Simulation summary

A Hf-on-Zr substitution (Hf_Zr) (site 1 of 2) in Zr₄WC₅ in #166 (site fraction 1/16) was studied in r²SCAN (remark: doubtful: it includes the strain energy of another functional's geometry), where its substitution energy equals -0.12 eV.
Within GGA-PBEsol, Sn5Si3 in P-43m is found to have a bulk modulus of 55 GPa.
Within PBE+D3(BJ), a freestanding sheet of bismuth telluride in #166 (2-layer slab) is found to have an electron effective mass of 0.08 electron masses.
ZrTiSi₄ in #59 was studied in GGA-PBEsol (remark: doubtful: it includes the strain energy of another functional's geometry), where its formation energy equals -0.71 eV per atom.
Within PBE+D3(BJ), Se₃S₅ in #8 is found to have a density of states within about 0.4 eV of the Fermi level of 0.443 states/eV per atom.
Within GGA-PBE, the (010) GeSi₂N₄ surface in #11 (5.9 Å thick film) is found to have a theoretical smallest direct gap of 1.601 eV.
Within DFT-LDA, the (100) Na₄MgTe₂Cl₂ surface in #139 (8.8 Å thick film) (remark: doubtful: it includes the strain energy of another functional's geometry) is found to have a surface energy of 0.26 J/m².
Within HSE03, BiSb3Te6 in Cm is found to have a theoretical gap between filled and empty levels of 0.142 eV.
HfPt₂S₅Te in #8 was studied in PBE+D3(BJ), where its theoretical band gap equals 0.00 eV.
Within GGA-PBE, a neutral vacant Ti site (Va_Ti) in TiCoNiSi₆ in #156 (36-atom simulation cell) is found to have a density of states within about 0.4 eV of the Fermi level of 0.321 states/eV per atom.
Within GGA-PBEsol, Mg₂Zn₂SiGeO₈ in #44 is found to have a formation energy of -2.24 eV per atom.
A Cd-on-Ag substitution (Cd_Ag) in chalcopyrite silver gallium sulfide in #122 (12.5% Cd substitution) was studied in GGA-PBEsol (remark: doubtful), where its lattice constant c equals 10.73 Å.
the (100) RuCuAl₄ surface in #97 (5.9 Å thick film) was studied in r2SCAN+SOC (remark: doubtful: it includes the strain energy of another functional's geometry), where its surface energy equals 1.81 J/m².
Within AM05, neutral interstitial Li (Liᵢ) in Li₄RhH₄ in #87 (36-atom supercell, elemental reference states) (remark: doubtful: it includes the strain energy of another functional's geometry) is found to have a formation energy of 1.63 eV.
TaTiB2 in R-3m was studied in GGA-PBE, where its lattice constant a equals 3.232 Å, its lattice constant c equals 15.77 Å, its density equals 8.745 g/cm³, its mean distance to the nearest neighbour equals 2.277 Å and its shortest distance between two atoms equals 2.271 Å.
Within GGA-PBE, the (110) surface of Ti2SiGe in P2/m (9.1 Å film) is found to have a surface energy of 1.22 J/m².